Calculated properties

At the one-shot HSE06 on r²SCAN+rVV10 orbitals and geometries level, an unsupported 5-cation-layer ZrO2 (111) slab cleaved from the centrosymmetric orthorhombic Pbcn phase (indexed on a 5.0 × 5.6 × 5.2 Å cell, with 2 H2O taken up on each face per 48 Å² cell) (remark: not checked against measurements; the Pbcn crystal isn't quite a minimum; it may have no barrier to the lower form; sensitive to the arrangement of H; only metastable) shows a change in ionisation energy from the bare film (from the bulk band edge, mean of both faces) of 0.08 eV.
According to one-shot HSE06 on r²SCAN+rVV10 orbitals and geometries, a free-standing (110) film of 8 cation layers cut from polar orthorhombic (Pca21) HfO2 (polar axis c, with 3 HF taken up on each face per 36 Å² cell) (remark: not checked against measurements; sensitive to the arrangement of H) has a change in ionisation energy from the bare film (from the bulk band edge, mean of both faces) of 1.66 eV.
At the one-shot HSE06 on r²SCAN+rVV10 orbitals and geometries level, an unsupported (111) nanosheet comprising 2 cationic layers of orthorhombic Pca21-Hf0.5Zr0.5O2 (polar axis c, Hf and Zr in alternate planes, with 4 H2O taken up on each face per 45 Å² cell) (remark: not checked against measurements; some molecules are loosely bound and turn easily; sensitive to the arrangement of H) shows a change in ionisation energy from the bare film (from the bulk band edge, mean of both faces) of -1.37 eV.